Computed values

unsupported (110) nanosheet comprising 12 cationic layers of c-ZrO$_{2}$ (Fm-3m), adsorbates: none, symmetry: constrained
functional: r2SCAN+rVV10
remark: not checked against measurements; keeps its phase only while its symmetry is held
average cation Bader charge in cation layer 1 from the surface (averaged over both surfaces): 2.61 e
average cation Bader charge in cation layer 2 from the surface (averaged over both surfaces): 2.69 e
average cation Bader charge in cation layer 3 from the surface (averaged over both surfaces): 2.71 e
average cation Bader charge in cation layer 4 from the surface (averaged over both surfaces): 2.71 e
average cation Bader charge in cation layer 5 from the surface (averaged over both surfaces): 2.71 e
average cation Bader charge in cation layer 6 from the surface (averaged over both surfaces): 2.72 e